At the r²SCAN level, Ru on Si's site in 4H-SiC (space group P63mc) (on the hexagonal site of Si, net spin 0 μB at charge 0 and 1 μB at charge -1) (remark: such values missed their lab check) shows a ΔE_rel at q = 0, initial geometry q = -1 of 0.26 eV, a HR factor, q = 0, starting at the q = -1 geometry of 3.2, a ħω_eff, charge state q = 0, along the 0/-1 configuration coordinate of 71 meV, a ΔE_rel at q = -1, initial geometry q = 0 of 0.25 eV, a HR factor, q = -1, starting at the q = 0 geometry of 3.1 and a ħω_eff, charge state q = -1, along the 0/-1 configuration coordinate of 69 meV. At the r²SCAN level, a zinc–vacancy defect pair (ZnGa–VGa) in α-gallium nitride (net spin 2 μB at charge 0 and 3 μB at charge -1, in a metastable form at charge 0) (remark: the same atoms are lower as another defect; may be a broken-symmetry spin state; the spin is unsure; such values missed their lab check) shows a ΔE_rel at q = 0, initial geometry q = -1 of 0.31 eV, a HR factor, q = 0, starting at the q = -1 geometry of 7.1, a ħω_eff, charge state q = 0, along the 0/-1 configuration coordinate of 30 meV, a ΔE_rel at q = -1, initial geometry q = 0 of 0.32 eV, a HR factor, q = -1, starting at the q = 0 geometry of 7.3 and a ħω_eff, charge state q = -1, along the 0/-1 configuration coordinate of 31 meV. At the DD-r2SCAN level, Tc on Si's site in α-quartz SiO2 (space group P3221) (net spin 2 μB at charge +1 and 1 μB at charge 0) (remark: the spin is unsure; such values missed their lab check) shows a ΔE_rel at q = +1, initial geometry q = 0 of 1.29 eV, a HR factor, q = +1, starting at the q = 0 geometry of 33, a ħω_eff, charge state q = +1, along the +1/0 configuration coordinate of 32 meV, a ΔE_rel at q = 0, initial geometry q = +1 of 1.29 eV, a HR factor, q = 0, starting at the q = +1 geometry of 30 and a ħω_eff, charge state q = 0, along the +1/0 configuration coordinate of 36 meV. At the HISS level, copper on the hafnium site (CuHf) in hafnon (hafnium silicate) (net spin 3 μB at charge 0 and 2 μB at charge -1) (remark: the same atoms are lower as another defect; the spin is unsure; a lower electronic state was found; such values missed their lab check) shows a ΔE_rel at q = 0, initial geometry q = -1 of 1.20 eV, a HR factor, q = 0, starting at the q = -1 geometry of 30, a ħω_eff, charge state q = 0, along the 0/-1 configuration coordinate of 33 meV, a ΔE_rel at q = -1, initial geometry q = 0 of 1.51 eV, a HR factor, q = -1, starting at the q = 0 geometry of 34 and a ħω_eff, charge state q = -1, along the 0/-1 configuration coordinate of 39 meV.